{"formula": "CoF6Ge", "sg": "R-3, rhombohedral", "xc": "r²SCAN+U", "formation enthalpy [eV/atom]": -2.58}
{"formula": "rucklidgeite (Bi2PbTe4)", "sg": "R-3m, rhombohedral", "xc": "r²SCAN+rVV10", "calculated density [g cm⁻³]": 7.78, "E_coh [eV/atom]": 2.94, "measured": "density = 7.93 g/cm³ (trigonal, X-ray density)"}